Computed values

We ran rev-vdW-DF2 on PbGe2Br3Cl3 (P3) and found that its crystal density is 4.48 g cm⁻³.
When Li2B2O5 (P21212) is calculated with r2SCAN+rVV10, the crystal density is 2.56 g cm⁻³, the formation energy ΔEcp relative to the most competing phases is 238 meV per atom and the cohesive energy per atom is 5.43 eV per atom.
When CdZnBe2Te4 (I-4) is calculated with vdW-DF3-opt2, the crystal density is 5.51 g cm⁻³ and the formation energy ΔEcp relative to the most competing phases is 18 meV per atom.
When SrHgSi (Imma) is calculated with r2SCAN, the crystal density is 6.80 g cm⁻³, the formation energy ΔEcp relative to the most competing phases is -8 meV per atom, the cohesive energy per atom is 2.81 eV per atom and the electronic DOS g(EF) is 0.37 per eV per atom.
We ran r2SCAN on antiperovskite Sr3SnO (Pm-3m) and found that its crystal density is 4.84 g cm⁻³, its formation energy ΔEcp relative to the most competing phases is -56 meV per atom and its cohesive energy per atom is 4.00 eV per atom. As measured, it has a density of 4.78 g/cm³ (perovskite type).
When KPt2 (Pmma) is calculated with PBEsol, the crystal density is 10.37 g cm⁻³ and the electronic DOS g(EF) is 0.59 per eV per atom.
When CaMoO3F2 (Cc) is calculated with r2SCAN, the crystal density is 3.63 g cm⁻³, the formation energy ΔEcp relative to the most competing phases is 48 meV per atom and the cohesive energy per atom is 5.52 eV per atom.
We ran r2SCAN on MoCoB4 (P-6m2) and found that its crystal density is 6.35 g cm⁻³, its formation energy ΔEcp relative to the most competing phases is 140 meV per atom, its cohesive energy per atom is 6.01 eV per atom and its electronic DOS g(EF) is 0.34 per eV per atom.
We ran r2SCAN on CsK2 (P63/mmc) and found that its crystal density is 1.29 g cm⁻³, its formation energy ΔEcp relative to the most competing phases is 18 meV per atom, its cohesive energy per atom is 0.78 eV per atom and its electronic DOS g(EF) is 0.93 per eV per atom.
When ZrTc2Sn (Fm-3m) is calculated with PBE, the crystal density is 9.66 g cm⁻³, the formation energy ΔEcp relative to the most competing phases is 109 meV per atom, the cohesive energy per atom is 5.98 eV per atom and the electronic DOS g(EF) is 1.43 per eV per atom.
When NaPb2NdS4 (Cmmm) is calculated with r2SCAN+rVV10, the crystal density is 5.82 g cm⁻³ and the formation energy ΔEcp relative to the most competing phases is 0 meV per atom.
When Ce4Rh3 (I-43d) is calculated with r2SCAN, the crystal density is 8.56 g cm⁻³, the formation energy ΔEcp relative to the most competing phases is -10 meV per atom, the cohesive energy per atom is 5.30 eV per atom and the electronic DOS g(EF) is 1.89 per eV per atom.